Calculations on the (Sc_Ga–N_i) defect complex in hexagonal gallium nitride (charge +1, spin 1, about Cs symmetry) with r2SCAN on HSE06 geometries yield a spin population summed over all Ga atoms of 0.14 electrons, a spin population summed over all N atoms of 1.80 electrons and a spin population summed over all Sc atoms of 0.06 electrons.